First-principles data

Q: What does HSE06-D3//r²SCAN+rVV10 give for SiH3(NiPr2) adsorbate on 4H-SiC(0001) with a complete Si–OH termination layer (coverage 1.02 per nm², intact) (remark: not checked against measurements; an idealized termination)?
A: The energy of adsorption, negative when adsorption is favorable is -0.53 eV.

Q: What does HSE06 on r²SCAN geometries give for a Zn atom (bonded to 5 O at 1.92 to 2.33 Å) in amorphous In-Ga-Zn oxide (In:Ga:Zn = 1:1:2) (defect-free, quenched sample 4) (remark: such values missed their lab check; a learned potential made the glass; the sign means little, as η is near 1)?
A: The C_Q(⁶⁷Zn) is 26.6 MHz.

Q: What does transition-state theory on optB88-vdW//r²SCAN+rVV10 give for HfCl4 adsorbed on a full inhibitor layer of hexafluoroacetylacetone (enol) (bound by Hhfac + NH2* → C5HO2F6* + NH3; 1.7 per nm²) on a-Si3N4 with 4.3 NH2/nm² and 4.3 NH/nm² (1.16 nm² cell, gas at 10 Pa) (remark: not checked against measurements; one patch of a glass that a learned potential made; the slab has a lower form; with estimated vibrations)?
A: The log10 of the equilibrium fractional coverage by the intact molecule at 250 °C, ignoring reactions is -6.6.

Q: What does harmonic transition-state theory on RPBE//rev-vdW-DF2 give for the reaction TiCpCl3* + H* → TiCpCl2* + HCl* on Si-terminated C49-TiSi2(021) (axes a < c < b) (remark: only an estimate, as no saddle converged)?
A: The log10 of the site-normalized forward rate constant in s⁻¹ at unit coverages, 200 °C is 4.0, the log10 of the site-normalized forward rate constant in s⁻¹ at unit coverages, 300 °C is 5.6 and the log10 of the site-normalized forward rate constant in s⁻¹ at unit coverages, 400 °C is 6.7.

Q: What does one-shot HSE06 on r²SCAN+rVV10 orbitals and geometries give for a free-standing (110) slab of nonpolar orthorhombic (Pbcn) HfO2 with 4 cation layers (indexed on a 4.9 × 5.7 × 5.2 Å cell, bare) (remark: not checked against measurements; the k-mesh can miss a band edge)?
A: The E_ea relative to the bulk conduction-band edge (mean of both sides) is 1.21 eV.

Q: What does CCSD(T)//ωB97X-D3(BJ) give for the formation of the SiH2(NC4H8)⁺/H⁻ ion pair in electron collisions with free SiH3(NC4H8) molecules (ligand: pyrrolidino) (remark: not checked against measurements)?
A: The thermodynamic threshold (T = 0 K) is 9.17 eV.

Task: estimate the r2SCAN meta-GGA result for the N-Ge pair (N_i–Ge_Si) in Si-I (charge +1, Cs symmetry, atom: the defect's N, with 3 Si as neighbours).
Answer: largest principal self-force constant with all other atoms frozen 30.0 eV/Å², second-largest eigenvalue of the single-atom Hessian (all other atoms frozen) 27.3 eV/Å² and self-force constant along the softest principal axis with the rest of the lattice frozen 3.56 eV/Å²

Q: What does r²SCAN+rVV10 on r²SCAN geometries give for an interstitial Zn atom in amorphous hydrogenated silicon carbonitride, a-SiCN:H, containing 21 at.% H (charge +2, Fermi level at mid-gap, mean over cells' lowest sites) (remark: not checked against measurements; the glass is a bond-switching model; the guest binds to a flaw of the glass in some cells; the glass settled further in some cells)?
A: The solution energy relative to bulk Zn is 1.72 eV and the solution energy relative to an isolated Zn atom is 0.04 eV.